Task: estimate the r2SCAN meta-GGA result for zeta-Cu₁₀Sn₃ [P6₃/m].
Answer: Bader partial charge averaged over Cu sites -0.08 e and Bader partial charge averaged over Sn sites 0.26 e

Task: estimate the r2SCAN meta-GGA result for SrCo12B6 [R-3m].
Answer: Bader partial charge averaged over Sr sites 1.38 e, Bader partial charge averaged over Co sites 0.08 e and Bader partial charge averaged over B sites -0.39 e

Q: What does r2SCAN meta-GGA give for monoclinic IrPd₂Al₈ [C2/m]?
A: The Bader partial charge averaged over Ir sites is -5.17 e, the Bader partial charge averaged over Pd sites is -2.82 e and the Bader partial charge averaged over Al sites is 1.35 e.

Task: estimate the r2SCAN meta-GGA result for orthorhombic La₂RhSn₄ [Amm2].
Answer: Bader partial charge averaged over La sites 1.46 e, Bader partial charge averaged over Rh sites -1.11 e and Bader partial charge averaged over Sn sites -0.45 e

Q: What does r2SCAN meta-GGA give for hexagonal SrAg₂Au₃ [P6/mmm]?
A: The Bader partial charge averaged over Sr sites is 1.49 e, the Bader partial charge averaged over Ag sites is -0.07 e and the Bader partial charge averaged over Au sites is -0.45 e.

Q: What does r2SCAN meta-GGA give for tetragonal Y₂Mg₃ [P4/mmm]?
A: The Bader partial charge averaged over Y sites is 0.96 e and the Bader partial charge averaged over Mg sites is -0.64 e.

Task: estimate the r2SCAN meta-GGA result for tetragonal MoFe₃Ir₁₂ [P4/mmm].
Answer: Bader partial charge averaged over Mo sites 1.26 e, Bader partial charge averaged over Fe sites 0.92 e and Bader partial charge averaged over Ir sites -0.33 e

Task: estimate the r2SCAN meta-GGA result for orthorhombic TaNiPd [Cmcm].
Answer: Bader partial charge averaged over Ta sites 1.20 e, Bader partial charge averaged over Ni sites -0.65 e and Bader partial charge averaged over Pd sites -0.55 e